Simulation summary

Task: estimate the r2SCAN0 result for TiSi2C3 (I-4m2) (+1.5% uniaxial strain along [001]).
Answer: calculated lowest direct band-gap energy E_dir 2.589 eV

Task: estimate the MN15 result for As2O3 (Pnma).
Answer: calculated lowest direct band-gap energy E_dir 5.237 eV
As measured, As2O3 (monoclinic, P21/c) has a band gap of 4.0 eV.

Task: estimate the HSE06 hybrid DFT result for MgCd5S6 (C222).
Answer: calculated lowest direct band-gap energy E_dir 2.458 eV

Task: estimate the WC result for RbBrF6 (R-3m) (+3% biaxial strain in the (10-10) plane, other dimensions held).
Answer: calculated lowest direct band-gap energy E_dir 3.720 eV